Calculated properties

Crystal  Symmetry  Case  Functional  Mean ratio of phonon line width to phonon frequency at 300 K (DFT-BTE, r2SCAN) [%]  r2SCAN BTE coherent share of κ_lat at 300 K [%]
cubic Ru2VIn  #225  temperature: 300  Boltzmann equation in r²SCAN+rVV10  0.73  1.95